At the DFT-r2SCAN level, rhombohedral CdSe (#160) shows a lowest optical phonon at the zone centre (negative if imaginary) of 24.44 cm⁻¹.